Simulation summary

BaIrO3 [Pm-3m] by rev-vdW-DF2 => spin moment of Ir 0.00 μB
B2 LuIr [Pm3̄m] by DFT (r2SCAN) => spin moment of Ir 0.10 μB
rutile-type iridium oxide by DFT-PBEsol => spin moment of Ir 0.00 μB
CsCl-type ZrIr by SCAN => spin moment of Ir 0.00 μB